Calculated properties

the reaction Ir(hfac)(CO)2* → Ir(hfac)(CO)* + CO* on Ir(211) precovered with 2.2 B per nm² (1.82 nm² cell, hfac: hexafluoroacetylacetonate) was studied in harmonic transition-state theory on optB88-vdW//rev-vdW-DF2 (remark: the same calculation in rev-vdW-DF2 missed its lab check on clean surfaces' barriers; may be too fast, as any rise to the separated fragments isn't counted), where its log10(k_1/s⁻¹), forward step, T = 200 °C equals 10.5, its log10(k_1/s⁻¹), forward step, T = 300 °C equals 11.0, its log10(k_1/s⁻¹), forward step, T = 400 °C equals 11.3 and its log₁₀ of the surface reaction probability per collision from the gas phase at 300 °C equals 0.0.
the reaction cyclo[C(CH2CH3)(SiH)CHCHCHCH]* → (EtCp)* + SiH* on Co/Si-terminated CoSi2(110) was studied in harmonic transition-state theory on r2SCAN+rVV10//rev-vdW-DF2 (remark: the same calculation in rev-vdW-DF2 missed its lab check on barriers), where its log10(k_1/s⁻¹), forward step, T = 200 °C equals 8.5, its log10(k_1/s⁻¹), forward step, T = 300 °C equals 9.4, its log10(k_1/s⁻¹), forward step, T = 400 °C equals 10.1 and its log10 k_b (s⁻¹ per site, unit coverages) at 300 °C equals 1.4.
Within harmonic transition-state theory on rev-vdW-DF2, the reaction N2H4* → 2 NH2* on Ru(0001) precovered with 1.9 (MeCp) per nm² (1.59 nm² cell) (remark: this method missed its lab check on clean surfaces' barriers) is found to have a log10(k_1/s⁻¹), forward step, T = 200 °C of 9.7, a log10(k_1/s⁻¹), forward step, T = 300 °C of 10.1, a log10(k_1/s⁻¹), forward step, T = 400 °C of 10.4 and a log10 k_b (s⁻¹ per site, unit coverages) at 300 °C of -6.3.
Within harmonic transition-state theory on rev-vdW-DF2, Rh(CH2CHCH2)* → Rh* + CH2CHCH2* on the Rh(100) surface (remark: this method missed its lab check on barriers; an earlier saddle may be higher) is found to have a log10(k_1/s⁻¹), forward step, T = 200 °C of 10.6, a log10(k_1/s⁻¹), forward step, T = 300 °C of 11.0, a log10(k_1/s⁻¹), forward step, T = 400 °C of 11.3 and a log10 k_b (s⁻¹ per site, unit coverages) at 300 °C of 10.0.
Within harmonic transition-state theory on rev-vdW-DF2, the reaction AlH3(N(CH3)3)* → AlH3* + N(CH3)3* on Mo(110) precovered with 2.3 (Cp) per nm² (1.75 nm² cell) (remark: this method missed its lab check on clean surfaces' barriers; it may split as it lands; may be too fast, as any rise to the separated fragments isn't counted) is found to have a log10(k_1/s⁻¹), forward step, T = 200 °C of 3.9, a log10(k_1/s⁻¹), forward step, T = 300 °C of 5.6 and a log10(k_1/s⁻¹), forward step, T = 400 °C of 6.9.